Computed values

| formula | case | theory | remark | Bader charge of the Hf atom [e] | total Bader charge of the ligands [e] | outward displacement of the Hf atom [Å] | length of the Hf atom's shortest bond to the surface [Å] | number of the Hf atom's remaining bonds to the surface |
|---|---|---|---|---|---|---|---|---|
| fluorinated (1̄11)-oriented slab of monoclinic HfO₂ with 18.3 × 10¹⁴ fluorine atoms per cm² | top Hf atom (originally bonded to 6 F; already out on the surface, 6.3 Å from its lattice site) carrying 3 OH (the surface has 3 F fewer), rebuilt surface, 1.31 nm² simulation cell | r2SCAN+rVV10 | includes a rearrangement of the surface; the surface has many rebuilt forms, and lower ones may exist; the surface is metastable, as it has a lower form | 2.82 | -2.02 | -1.24 | 2.10 | 1 |